Computed values

InGa2TiP4 (space group P-42m) was studied in hybrid DFT (HSE06), where its largest on-site spin moment equals 0.847 Bohr magnetons.